First-principles data

Ge2Si [I-4m2, No. 119], +2% biaxial strain in the (110) plane | PBEsol (remark: without LO-TO splitting) | highest-frequency Γ mode without LO–TO splitting 391 1/cm